Task: estimate the PBE0-D3(BJ)//ωB97X-D3(BJ) result for the gas-phase ion-pair formation e⁻ + ZnMe(NMe2) → ZnMe⁺ + NMe2⁻ + e⁻ (remark: not checked against measurements).
Answer: 0 K thermochemical limit for the reaction 9.71 eV

Task: estimate the r2SCAN result for an O atom (bonded to 1 In and 2 Ga; to 2 In and 2 Ga without the defect; 3.39 Å from the defect) at an O vacancy holding one H (charge -1; as H on metal; the missing O was bonded to 1 In, 1 Ga and 1 Zn; nearest metals In at 2.0 Å, Zn at 2.0 Å, Ga at 2.0 Å, Ga at 3.0 Å and Zn at 3.7 Å) in low-density a-InGaZnO₄ model with ρ = 4.75 g·cm⁻³ (remark: not checked against measurements; a learned potential made the glass; it may ionize in a larger cell; metals trap two of the electrons, and in HSE06 such forms are almost never as stable as charge +1; without the cell's charged background, about 0.2 eV higher per unit of positive charge; with the core hole its sign may differ).
Answer: O 1s BE shift (initial state only) vs. mean O BE of the defect-free film 0.01 eV and O 1s binding energy shift in the initial-state approximation, relative to the same atom without the defect -0.34 eV

Q: What does HSE06 on r2SCAN+rVV10 geometries give for a 5-layer stack of InSe in AbbA BccB AbbA BccB AbbA stacking (stacking order: bottom → top, anions: uppercase) (remark: not checked against measurements)?
A: The change in average atomic-site electrostatic potential from layer 1 to layer 2 (numbered from the bottom up) is 13.6 mV, the change in average atomic-site electrostatic potential from layer 2 to layer 3 (numbered from the bottom up) is 1.4 mV, the change in average atomic-site electrostatic potential from layer 3 to layer 4 (numbered from the bottom up) is -1.4 mV and the change in average atomic-site electrostatic potential from layer 4 to layer 5 (numbered from the bottom up) is -13.6 mV.

Q: What does rev-vdW-DF2 give for SiH3(NMe2) adsorbed on bare Ni(111) (coverage 1.20 per nm², reacted: split into SiC2H8N (on Ni) and H (on Ni), 1 Si-H bond opened) (remark: the same calculation in r2SCAN+rVV10 missed its lab check)?
A: The reactive adsorption energy from the gas (negative if exothermic) is -2.64 eV.

Q: What does LAK give for an O vacancy in a stack of amorphous SiO₂ sandwiched between Ru(0001) electrodes, with an excess of 1.1 O per nm² (in amorphous SiO₂, 8.0 Å from the outermost electrode layer at interface 2, site with 2 Si nearest neighbours, areal density 10.5×10¹³ cm⁻²) (remark: one site in one model)?
A: The charge state adopted at the electrode's Fermi energy is 0.00 e and the electron transfer to the electrode from the defect (QTAIM/Bader), number of electrons is 0.00.

Q: What does rev-vdW-DF2 give for surface-bound CO on the (110) facet of tungsten (A = 1.14 nm²)?
A: The E_ads per adsorbate at 0.9 nm⁻² (average, negative = bound) is -2.05 eV, the E_ads per adsorbate at 3.5 nm⁻² (average, negative = bound) is -2.10 eV, the E_ads per adsorbate at 5.3 nm⁻² (average, negative = bound) is -2.02 eV, the E_ads per adsorbate at 7.0 nm⁻² (average, negative = bound) is -1.99 eV, the E_ads per adsorbate at 8.8 nm⁻² (average, negative = bound) is -1.96 eV and the E_ads per adsorbate at 10.5 nm⁻² (average, negative = bound) is -1.95 eV.

Q: What does LAK on r2SCAN geometries give for a Ga atom (bonded to 4 O at 1.81 to 1.91 Å) in amorphous Ga-Zn-O with Ga:Zn = 1:5 (sample 1, generated by quenching, no defect introduced) (remark: such values missed their lab check; a learned potential made the glass)?
A: The nuclear quadrupole coupling constant C_Q of ⁷¹Ga is 14.4 MHz.

Q: What does ωB97M-V/SMD//B3LYP-D4 give for the intermediate in the aqueous cleavage of the Ga-N bond of [Ga(OH)3-NH2]⁻ (a cluster model of GaN in an alkali) by HF2⁻ (3 further explicit waters, etchant at 1 mol/L, a path on which the metal first binds the new group; at this point: with the bond whole and a new group other than water on the metal) (remark: continuum solvation is poor at so high a charge)?
A: The WBI of the Ga–N bond to the leaving group is 0.36, the partial charge on the central Ga from IAO population analysis is 1.30 e, the net atomic charge of the leaving N from IAO population analysis is -0.78 e and the Wiberg index of the Ga–F bond just formed is 0.41.